First-principles data

Crystal; Symmetry; Case; Theory; Remark; Energy of formation [eV]
CoLaPoO6; P312, No. 149; neutral He(i) center, 27-atom supercell, referenced to the pure elements; r2SCAN+rVV10; doubtful: it includes the strain energy of another functional's geometry; 0.60
InPt4La2Si3; P-4m2, No. 115; neutral Vac(Si) center (4-fold site), 30-atom supercell, referenced to the pure elements; PBEsol; -; 1.75
HfPtCuIn; F-43m; neutral Hf vacancy, 32-atom cell, from the pure elements; MACE-MPA-0 (machine-learned potential); -; 0.93
ordered GeSb2S0.5Te3.5; Cm, No. 8; neutral Vac(Te) center (site 4 of 7), 42-atom supercell, referenced to the pure elements; rVV10; -; 1.54
GaNi3Ca2Ge4; P-4m2, No. 115; neutral Vac(Ni) center (4-fold site), 30-atom supercell, referenced to the pure elements; r2SCAN+rVV10; -; 0.68
Al5Fe; I4/mcm, No. 140; neutral Vac(Al) center (2-fold site), supercell of 24 atoms, under aluminum-rich conditions; PET-OMat-S (machine-learned potential); -; 2.09
Sc3MgO; Pm-3m, No. 221; neutral Vac(O) center, 40-atom supercell, referenced to the pure elements; SevenNet-l3i5 (machine-learned potential); -; 6.54
Ta3V2N5; P-6m2; neutral Ta vacancy (site 1 of 2), 40-atom cell, from the pure elements; HSE06; doubtful: it includes the strain energy of another functional's geometry; 4.35
Zn3AsBr2I; Pm; neutral Zn vacancy (next to 1 As and 3 Br), 28-atom cell, from the pure elements; r2SCAN+D4; -; 2.45
AlNiPdHf; P-3m1, No. 164; neutral Al(i) center, 32-atom supercell, referenced to the pure elements; HSE06; doubtful: it includes the strain energy of another functional's geometry; 0.19
ordered Hg0.5Zn0.5Se0.5Te0.5; Pm, No. 6; neutral Vac(Te) center (next to 3 Hg and 1 Zn), 24-atom supercell, referenced to the pure elements; HSE06; doubtful: it includes the strain energy of another functional's geometry; 1.53
Pt2ZrS2Te4; P3m1, No. 156; neutral Vac(S) center (site 2 of 2), 36-atom supercell, referenced to the pure elements; vdW-DF2; doubtful: it includes the strain energy of another functional's geometry; 1.31
Zn8Hf3Sc; P3m1, No. 156; neutral Vac(Zn) center (site 2 of 4), 36-atom supercell, referenced to the pure elements; SOGGA; doubtful: it includes the strain energy of another functional's geometry; 2.27
InSc5YN7; Cm, No. 8; neutral Li(i) center, 28-atom supercell, referenced to the pure elements; rMS-RPBEl; doubtful: it includes the strain energy of another functional's geometry; 2.76
In2Mg6N; Fm-3m, No. 225; neutral In(N) center, 72-atom supercell, referenced to the pure elements; LDA; doubtful: it includes the strain energy of another functional's geometry; 3.39
ordered Cs0.5K0.5CdP; P-3m1, No. 164; neutral Cs(K) center, 24-atom supercell, referenced to the pure elements; HSE06; doubtful: it includes the strain energy of another functional's geometry; 0.36
Hf2PbCaO6; Imm2, No. 44; neutral Ca(Pb) center, 40-atom supercell, referenced to the pure elements; HSE06; -; -4.40
HgTl2SiSe4; I-42m, No. 121; neutral Vac(Hg) center, 32-atom supercell, referenced to the pure elements; r2SCAN; -; 2.10
InZn4Ag; F-43m, No. 216; neutral In(Zn) center, 24-atom supercell, referenced to the pure elements; r2SCAN; doubtful; 0.81
niobium disilicide (NbSi2); P3112, No. 151; neutral Nb(Si) center, supercell of 27 atoms, under silicon-rich conditions; WC; doubtful: it includes the strain energy of another functional's geometry; 4.12
ordered PbS0.75Se0.25; P2/m, No. 10; neutral Vac(Se) center, 32-atom supercell, referenced to the pure elements; MACE-MPA-0 (machine-learned potential); doubtful: it includes the strain energy of another functional's geometry; 1.93
CaLa3Pt8; R3m; neutral Pt vacancy (site 2 of 4), 48-atom cell, from the pure elements; rev-vdW-DF2; doubtful: it includes the strain energy of another functional's geometry; 2.53
AgPdPt2Sc4; R-3m, No. 166; neutral Sc(Ag) center, 32-atom supercell, referenced to the pure elements; BEEF-vdW; doubtful: it includes the strain energy of another functional's geometry; 1.24
CuRh9Ti2; P4/mmm, No. 123; neutral H(i) center, 48-atom supercell, referenced to the pure elements; r2SCAN+rVV10; doubtful: it includes the strain energy of another functional's geometry; -0.12